[LDA] CsGeSbBr6 (space group #149): bulk modulus K = 9 GPa
[SevenNet-0 (machine-learned potential)] NbTi3Si2Ge2 (space group Pm): bulk modulus K = 122 GPa
[r2SCAN+D3(BJ)] sodium hafnium oxide Na2Hf2O5 (space group #12), +1.5% [100] uniaxial strain: direction-averaged optical dielectric constant = 2.875, polarization-averaged long-wavelength refractive index = 1.696
[r2SCAN+rVV10] AgCuCdGeSe3S (space group #1) (remark: doubtful: the gap is so narrow that the bands may be inverted): hole effective mass (harmonic mean over directions) = 0.186 m₀
[HISS+SOC] NaBiHf2O6 (space group Imm2), +2% uniaxial strain along [001]: lowest q = 0 optical phonon frequency ν_opt (minus sign if imaginary) = 53.85 1/cm
[HSE06] Hf3Ti2In intermetallic (space group #65): electronic density of states near the Fermi level (within about 0.2 eV) = 0.764 states/eV per atom
[r2SCAN+D3(BJ)-ATM] Sr4Y3Sc5O16 (space group Pm) (remark: doubtful: it includes the strain energy of another functional's geometry): ΔH_f = -3.7 eV per atom
[HSE06] rubidium potassium hydride Rb3KH4 (space group #221): isotropic Poisson ratio (VRH) = 0.200, polycrystalline longitudinal sound velocity = 3.242 km/s, transverse wave speed c_T in a polycrystalline solid = 1.984 km/s, Debye temperature (elastic) = 219.4 K
[optPBE-vdW] KNaOsO4 (space group I-4) (remark: without LO-TO splitting): highest phonon wavenumber at q = 0 (without LO–TO splitting) = 847 1/cm
[rev-vdW-DF2] alpha-O, external pressure of 6 GPa: volume per atom = 12 A^3/atom
[LDA] molybdenum iron silicide MoFe3Si2 (space group #123), +1.6% [001] uniaxial strain: calculated electronic band gap = 0.0 eV
[AM05] AlN (space group Fm-3m), -3.6% biaxial strain in the (001) plane: elastic strain energy = 39.27 meV atom⁻¹, average in-plane normal stress (+ tensile, − compressive) = -22.77 GPa
[PBEsol] SnCd3SSe3 (space group #160), external pressure of 1.5 GPa: calculated electronic band gap = 0.0 eV
[TASK] Ag6TeSe6 (space group #166): electronic density of states near the Fermi level (within about 0.4 eV) = 0.399 states/eV per atom
[HSE06] zirconium gold germanide ZrAuGe2 (space group #129): Voigt–Reuss–Hill shear modulus = 61.45 GPa, E_Hill = 158.7 GPa, C11 = 198.9 GPa, C12 = 110.8 GPa, C13 = 87.97 GPa, C33 = 176.7 GPa
[HSE06] ZrCu2Ga intermetallic (space group #225), -1.5% [111] uniaxial strain: lowest q = 0 optical phonon frequency ν_opt (minus sign if imaginary) = 141.9 1/cm